Calculated properties

Crystal	Symmetry	Case	Method	Result
Co3Pd	P-6m2	-	r2SCAN meta-GGA	density of states within about 0.2 eV of the Fermi energy 0.794 states/eV per atom; average Fermi velocity 3.570 10⁵ m/s; spin polarisation near the Fermi level -66.02 %; maximum spin magnetic moment on a single atom 1.953 Bohr magnetons
Nb3S4Se2	-	nanosheet	DFT (PBE)	density of states within about 0.2 eV of the Fermi energy 0.769 states/eV per atom